First-principles data

With DD-r2SCAN, we obtain for O on N's site next to interstitial F in wurtzite GaN (P63mc) (in its lowest form at each charge) (remark: not checked against measurements) a relaxation volume (charge 0) of 8.4 Å³, a slope of the formation energy with tensile biaxial strain in the (001) plane (charge 0) of -88 meV/% and a slope of the formation energy with tensile strain under uniaxial stress along [100] (charge 0) of -30 meV/%.
Calculations on C_i in zinc-blende BN (most stable configuration on the diffusion path) with PBEsol (remark: not checked against measurements) yield a relaxation volume (charge +2, Fermi level at the valence band top) of 11.0 Å³ and a relaxation volume (charge +2, Fermi level at the conduction band bottom) of 11.8 Å³.
Calculations on Hg_Si in zinc-blende SiGe (F-43m) (ordered alloy, lowest-energy configuration for each charge state) with r²SCAN (remark: not checked against measurements) yield a relaxation volume (charge -1, Fermi level at the valence band top) of 10.8 Å³, a relaxation volume (charge -1, Fermi level at the conduction band bottom) of 13.7 Å³, a slope of the formation energy with tensile biaxial strain in the (001) plane (charge -1, Fermi level at the valence band top) of -74 meV/%, a slope of the formation energy with tensile strain under uniaxial stress along [110] (charge -1, Fermi level at the valence band top, minimum over orientations) of -63 meV/% and a slope of the formation energy with tensile strain under uniaxial stress along [110] (charge -1, Fermi level at the valence band top, maximum over orientations) of -9 meV/%.
With r²SCAN, we obtain for Si on Co's site in CoSi (P213) a relaxation volume (128-site supercell) of 5.3 Å³ and a Bader charge of the antisite Si atom of 0.26 e.